DFT results

Rb₄Fe₃F₁₃ (rubidium iron fluoride) (P2/m) was studied in r2SCAN+U, where its magnetic moment equals 0.0 μB per atom. NaErSe₂ (sodium erbium selenide) (Fd3̄m) was studied in PBE (remark: 4f moments left out), where its magnetic moment equals 0.0 μB per atom. Within HSEsol, AgSnSe₂ (silver tin selenide) (R3̄m) is found to have a magnetic moment of 0.0 μB per atom. Within r2SCAN+rVV10, Cs₃SbO₄ (I4̄2m) is found to have a magnetic moment of 0.0 μB per atom. Fe₂CoZnC (iron cobalt zinc carbide) (P4/mmm) was studied in PBE, where its magnetic moment equals 0.6 μB per atom. Within HSE06, K2SrP4O12 (I-4) is found to have a magnetic moment of 0.0 μB per atom. CsCuZrSe3 (Cmcm) was studied in r2SCAN, where its magnetic moment equals 0.0 μB per atom. LuOsBeSi₂ (lutetium osmium beryllium silicide) (I4̄m2) was studied in PBE, where its magnetic moment equals 0.0 μB per atom.